Computed values

Calculations on tetragonal Mo<sub>2</sub>AuGa in P4/mmm with DFT-PBEsol yield an energy of formation of 0.12 eV per atom.

Calculations on monoclinic GaAsP<sub>2</sub>Se<sub>6</sub> in P2<sub>1</sub> with rev-vdW-DF2 yield an energy of formation of -0.07 eV per atom.

Calculations on tetragonal ZnIn<sub>2</sub>S<sub>4</sub> in I-4 with DFT-PBEsol yield an energy of formation of -0.66 eV per atom.

Calculations on NaLiB2O4 in C2 with LAK (remark: doubtful: it includes the strain energy of another functional's geometry) yield an energy of formation of -2.46 eV per atom.

With r2SCAN+rVV10, we obtain for cubic AlV<sub>2</sub>O<sub>4</sub> in Fd-3m (started as Imma) (remark: not the ground state; doubtful: the cell's symmetry or starting geometry may have kept it from a lower structure) an energy of formation of -2.85 eV per atom.

Calculations on trigonal TiSiC<sub>2</sub> in P3m1 with DFT-PBEsol yield an energy of formation of -0.14 eV per atom.

With PET-OMat-S (machine-learned potential), we obtain for monoclinic ordered PbS<sub>0.25</sub>Se<sub>0.25</sub>Te<sub>0.5</sub> in C2 an energy of formation of -0.46 eV per atom.

Calculations on hexagonal La<sub>2</sub>BiInO<sub>6</sub> in P-6m2 with revPBE (remark: doubtful: it includes the strain energy of another functional's geometry) yield an energy of formation of -2.27 eV per atom.

Calculations on In4AlP4As in Imm2 with rSCAN (remark: doubtful: it includes the strain energy of another functional's geometry) yield an energy of formation of -0.43 eV per atom.

Calculations on monoclinic Pd<sub>3</sub>Ir in C2/c with PET-OMat-S (machine-learned potential) yield an energy of formation of 0.07 eV per atom.

Calculations on tetragonal CsScHf<sub>2</sub>O<sub>6</sub> in P4/mmm with MACE-MPA-0 (machine-learned potential) yield an energy of formation of -3.03 eV per atom.

Calculations on rhombohedral NaY<sub>2</sub>FeO<sub>6</sub> in R-3 with DFT-PBEsol yield an energy of formation of -2.47 eV per atom.